{"compound": "CH₇Ga₃O", "space_group": "P1̄", "method": "rVV10", "volume [Å³/atom]": 14.5}
{"compound": "Ti₂HfC", "space_group": "P6₃/mmc", "method": "HSE", "volume [Å³/atom]": 15.2}
{"compound": "CaZn", "space_group": "Cmcm", "method": "SevenNet-l3i5 (machine-learned potential)", "volume [Å³/atom]": 26.9}
{"compound": "Cd₅STe₄", "space_group": "R3̄m", "method": "GGA-PBEsol", "volume [Å³/atom]": 25.6}